DFT results

- C26H8F4N4S2 (P2_1/c, no. 14): rVV10 (remark: doubtful: the gap is so narrow that the bands may be inverted) electron band mass 1.77 m_0
- KMoO6Os (P312, no. 149), lattice parameters set to KCrOsO6 values: r2SCAN (remark: doubtful: two programs disagree under PBEsol) maximum site-projected spin moment 2.054 μB
- Ca4O10Ti3 (I4/mmm, no. 139), under 10 GPa: HSE06 lattice constant a 3.776 Å, cell length c 26.69 Å, mass density 4.047 g/cc, average nearest-neighbor distance 2.015 Å, shortest Ti–neighbor distance in the first coordination shell 1.888 Å, distance from titanium to the furthest atom in its first coordination sphere 1.933 Å
- Co4SnU (F-43m, no. 216), +0.5% [111] uniaxial strain: r2SCAN lattice constant a 6.892 Å, mass density 12.02 g/cc, average nearest-neighbor distance 2.548 Å, shortest Co–neighbor distance in the first coordination shell 2.393 Å, distance from cobalt to the furthest atom in its first coordination sphere 2.481 Å, mean transverse strain ε_trans -0.166 %
- Pd2Ti (I4/mmm, no. 139), +3% [100] uniaxial strain: HSE06 theoretical Eg 0.0 eV
- CrPt3 (I4/mmm, no. 139), ferromagnetic (100) planes stacked antiferromagnetically: PBEsol theoretical Eg 0.0 eV
- BaCoP2V (I-4m2, no. 119), under 3 GPa: r2SCAN net magnetization 0.4 μB/atom
- LiOsSnTa (F-43m, no. 216): r2SCAN formation energy -0.3 eV atom⁻¹
- I2Sr2Te (R-3m, no. 166): PBEsol+D3(BJ) static k value 7
- C26H16O2 (P2_1/c, no. 14), under 1 GPa: r2SCAN+D4 mh* (harmonic average over directions) 1.642 m_0
- Co3IrNi2 (Amm2, no. 38): r2SCAN theoretical Eg 0.0 eV
- NaInAs (C2/m): MACE-MPA-0 (machine-learned potential) formation energy -0.4 eV atom⁻¹
- PbSn2Mg2Te5 (I4mm): PET-OMat-S (machine-learned potential) formation energy -0.5 eV atom⁻¹
- Al4CoRh2 (P4/mmm, no. 123): MACE-MPA-0 (machine-learned potential) formation energy -0.8 eV atom⁻¹
- rocksalt TbTe, (110) plane strained biaxially by +2%, remaining dimensions unchanged: LDA (VWN) density of states within about 0.2 eV of the Fermi energy 7.886 states/eV per atom, Fermi-surface average of vF 0.435 10⁵ m/s, spin polarisation of the electronic states near the Fermi level -94.68 %, maximum site-projected spin moment 5.582 μB
- PSbZn (R3m, no. 160): TASK density of states within about 0.2 eV of the Fermi energy 0.253 states/eV per atom, Fermi-surface average of vF 10.45 10⁵ m/s
- MoPd8 (I4/mmm, no. 139): HSE06 (remark: doubtful: the average over energy may be far from the value at the Fermi level itself, and can even change the other way) density of states within about 0.2 eV of the Fermi energy 0.466 states/eV per atom
- Cr3Mo (Cmcm, no. 63): MACE-MPA-0 (machine-learned potential) bulk modulus 262 GPa
- InGaAlSb3 (Cm): PBEsol theoretical Eg 0.3 eV
- U2Zr (P6/mmm, no. 191): PBEsol theoretical Eg 0.0 eV
- KAgCl3 (R-3c), +1.6% biaxial strain in the (0001) plane, other dimensions held: PBEsol density of states within about 0.2 eV of the Fermi energy 0.262 states/eV per atom, strain energy Es 2.945 meV/atom, mean in-plane stress (negative in compression) 1.275 GPa
- HfPo (P6_3/mmc, no. 194): rev-vdW-DF2 Fermi-surface average of vF 2.193 10⁵ m/s
- Cl2F3ISi (Cmce, no. 64), under 1 GPa: DSH theoretical direct gap Eg,dir 5.489 eV
- In2SeS (Cm): DD-r2SCANH theoretical Eg 2.0 eV